First-principles data

Ta2WC3 (space group P-3m1) | DFT-PBE | density: 14.67 g/cm³ | mean distance to the nearest neighbour: 2.216 Å | lattice constant a: 3.143 Å | lattice constant c: 7.700 Å | mean distance from the W site to its 6 nearest neighbours: 2.202 Å
Pd | DFT-r2SCAN | density: 11.79 g/cm³ | mean distance to the nearest neighbour: 2.767 Å | lattice constant a: 3.913 Å | mean distance from the Pd site to its 12 nearest neighbours: 2.767 Å [experiment: density = 12 g/cm³ (near STP), a = 3.88 Å]
InAuSb2 (space group P3m1) | DFT-r2SCAN | density: 7.282 g/cm³ | mean distance to the nearest neighbour: 2.714 Å | lattice constant a: 4.327 Å | lattice constant c: 7.811 Å | mean distance from the Au site to its 4 nearest neighbours: 2.688 Å
InGaP2 (space group Pmmn) | DFT-PBEsol | density: 4.622 g/cm³ | mean distance to the nearest neighbour: 2.390 Å | lattice constant a: 4.224 Å | lattice constant b: 5.728 Å | lattice constant c: 7.322 Å | mean distance from the P site to its 3 nearest neighbours: 2.442 Å